We ran r2SCAN on an In atom (bonded to 5 O; 3.88 Å from the defect) at interstitial H (charge -1; as H on metal; nearest metals Zn at 1.8 Å, In at 1.9 Å, In at 2.9 Å, In at 3.3 Å and In at 3.4 Å) in amorphous indium gallium zinc oxide with an atomic ratio of In:Ga:Zn = 10:1:1 (remark: not checked against measurements; a learned potential made the glass; the structure isn't a minimum in HSE06; usually not the lowest form at this charge; without the cell's charged background, about 0.2 eV higher per unit of positive charge; with the core hole its sign may differ) and found that its initial-state In 1s binding-energy shift (relative to its element's mean in the defect-free film) is 0.27 eV and its initial-state In 1s binding-energy shift (relative to the same atom without the defect) is -0.16 eV.